Computed values

| Compound | Space group | Case | Functional | Remark | Result | experiment |
|---|---|---|---|---|---|---|
| cobalt aluminum silicide Co4Al3Si | R3 | - | DFT (LDA) | - | electronic density of states near the Fermi level (within about 0.2 eV) 0.824 states/eV per atom | - |
| sodium molybdenum oxide Na3MoO4 | I-42m | - | TM | doubtful | hole eff. mass (directional harmonic avg.) 4.219 m0 | - |
| platinum indium germanide Pt5InGe | P4/mmm | - | DFT (PBEsol) | - | elastic stiffness constant C33 290.4 GPa; elastic stiffness constant C44 81.52 GPa; Poisson's ratio from the Hill-averaged bulk and shear moduli 0.349; longitudinal wave speed cL in a polycrystal 4.295 km/s; isotropic aggregate VS 2.071 km/s; Debye temperature (elastic) 274.4 K | - |
| Cr3Al2C2 | Cmmm | on the lattice of Cr3Al2B2 | DFT (PBEsol) | - | electronic density of states near the Fermi level (within about 0.2 eV) 0.618 states/eV per atom; degree of spin polarisation around EF -6.49 %; maximum local spin moment 1.960 Bohr magnetons | - |
| C40 CrSi2 | - | +1% uniaxial strain along [0001] | GW (G0W0 from PBE) | - | calculated minimum vertical band gap 0.737 eV | unstrained CrSi2 (P6222): smallest direct gap = 0.67 eV (optical absorption) |
| FePd2 intermetallic | Pnma | - | DFT (LDA) | - | magnetic moment 1.25 μB/atom | - |
| tantalum gallium silicide Ta2GaSi | P63/mmc | - | PET-OMat-S (machine-learned potential) | - | compression modulus 150 GPa | - |
| Li2MgI4 | Cmmm | - | hybrid DFT (HSE06) | - | volume 30.8 Å3/atom | - |